First-principles data

At the DD-PBE0 on HSE06 geometries level, the complex formed by a gallium-on-arsenic antisite and a gallium-on-arsenic antisite (GaAs–GaAs) in GaAs (charge 0, spin 1, about Cs symmetry, nucleus: As with 4 Ga at 2.45 to 2.47 Å, 3.91 Å from the atom with the most spin) (remark: the ground state is unsure) shows a C_Q(⁷⁵As) of 18.5 MHz and an integrated spin magnetization in the atom's Voronoi volume of 0.114 electrons.